Calculated properties

Within r2SCAN, an In atom (bonded to 5 O and 1 H; to 5 O without the defect; 1.91 Å from the defect) at interstitial H (charge -1; as H on metal; nearest metals Zn at 1.8 Å, In at 1.9 Å, Ga at 2.7 Å, In at 3.2 Å and Ga at 3.2 Å) in amorphous 1:3:2 indium-gallium-zinc oxide (remark: such values missed their lab check, which had only other elements; a learned potential made the glass; usually not the lowest form at this charge) is found to have a ¹¹⁵In nuclear quadrupole coupling constant (C_Q) of 296 MHz and a η (EFG) of 0.38.

An In atom (with a share of the trapped electrons; neighbours O at 2.10, 2.13, 2.16 and 2.35 Å; nearest metal In at 2.83 Å; 3.87 Å from the defect) at interstitial H (charge -1; as a hydroxyl; nearest metals Ga at 2.4 Å, In at 2.8 Å, In at 3.0 Å, In at 3.1 Å and In at 3.1 Å) in amorphous In-Ga-Zn oxide (In:Ga:Zn = 10:1:1) was studied in HSE06 on r2SCAN geometries (remark: such values missed their lab check, which had only other elements; a learned potential made the glass; metals trap two of the electrons, and in HSE06 such forms are almost never as stable as charge +1; includes a lasting rearrangement of the glass), where its ¹¹⁵In nuclear quadrupole coupling constant (C_Q) equals 164 MHz and its η (EFG) equals 0.63.

Within LAK on r2SCAN geometries, an In atom (bonded to 5 O; 3.00 Å from the defect) at an O vacancy holding one H (charge -1; as H on metal; the missing O was bonded to 2 Ga and 1 Zn; nearest metals Zn at 1.5 Å, Ga at 1.7 Å, Ga at 2.1 Å, In at 3.3 Å and In at 3.8 Å) in low-density a-InGaZnO$_4$ model with ρ = 5.24 g·cm⁻³ (remark: such values missed their lab check, which had only other elements; a learned potential made the glass; metals trap two of the electrons, and in HSE06 such forms are almost never as stable as charge +1; the sign means little, as η is near 1) is found to have a ¹¹⁵In nuclear quadrupole coupling constant (C_Q) of -240 MHz.

Within HSE06 on r2SCAN geometries, an In atom (bonded to 5 O; 3.63 Å from the defect) at an O vacancy holding two H (charge 0; as two H on metals; the missing O was bonded to 1 In, 2 Ga and 1 Zn; nearest metals Ga at 1.8 Å, Ga at 2.1 Å, In at 2.1 Å, Zn at 2.6 Å and Zn at 3.6 Å) in amorphous 1:2:1 indium-gallium-zinc oxide (remark: such values missed their lab check, which had only other elements; a learned potential made the glass) is found to have a ¹¹⁵In nuclear quadrupole coupling constant (C_Q) of 257 MHz.